Calculated properties

compound & case & theory & remark & O 1s binding energy shift in the initial-state approximation, relative to the O mean in the pristine film [eV] & initial-state oxygen 1s core-electron binding energy minus that of the same atom without the defect [eV] \\
\hline
amorphous oxide of Ga and Zn in the atomic ratio 1:1 & O atom (bonded to 2 Ga and 1 Zn; 2.55 Å from the defect) at interstitial H (charge +1; as a hydroxyl; nearest metals Zn at 2.3 Å, Zn at 2.4 Å, Zn at 2.4 Å, Zn at 2.6 Å and Ga at 3.6 Å) & r2SCAN meta-GGA & not checked against measurements; a learned potential made the glass; without the cell's charged background, about 0.2 eV higher per unit of positive charge; with the core hole its sign may differ & 0.15 & 0.08 \\